Computed values

At the DFT (r2SCAN) level, ZrGeTe (P4/nmm) (no spin) shows a density of 6.76 g/cm^3, a cohesive energy of 4.84 eV atom⁻¹ and a density of states at the Fermi energy of 0.216 per eV per atom. Experimentally, ZrGeTe (tetragonal, P4/nmm) has a density of 7.51 g/cm³ (directly measured, not X-ray).
At the hybrid DFT (HSE06) level, CoSc3O6 (R-3) shows a HSE06 bulk modulus of 199 GPa, a G_HSE06 of 93 GPa and a HSE06 Young's modulus of 241 GPa.
At the r²SCAN+rVV10 level, Cd8SbAs15 (C2) (no spin) shows an atomic volume of 25 Å3/atom.
According to r²SCAN+rVV10, Bi15TlO8F32(010) surface (P1) has a specific surface energy of 0.5 J m⁻².
At the DFT (r2SCAN) level, the (100) surface of TlMgB5O10 (P21/c) shows a specific surface energy of 1.0 J m⁻².
At the r²SCAN+rVV10 level, NaSn6Ge24MoTe32 (Cm) (remark: the magnetic order is undecided) shows a maximum local moment m_max of 2.20 Bohr magnetons, a saturation magnetization of 0.02 T and an energy change from FM to the most stable non-FM ordering of 0.0 meV per magnetic atom.
At the DFT (r2SCAN) level, NiMg2O4 (P4122) shows a shear modulus μ of 74 GPa and a tensile modulus of 194 GPa.
At the RPA, on RPBE's structures level, ZnRhSb(111) surface (F-43m) (sites: 1) shows a H adsorption energy (RPA) of -0.07 eV.
At the r²SCAN+rVV10 level, Nb3Si2Se4S2F6(0001) surface (P3) shows a specific surface energy of 0.1 J m⁻².
At the DFT (r2SCAN) level, Ba8Sr7PbO32 (P1) shows an ε∞ (r2SCAN) of 3.41.
At the DFT (r2SCAN) level, Sc7As3Se (P4/nmm) shows a shear modulus μ of 54 GPa and a tensile modulus of 134 GPa.
According to DFT (PBEsol), Al2PtOs3ZrHfBa (Pmmn) has a shear modulus μ of 47 GPa and a tensile modulus of 116 GPa.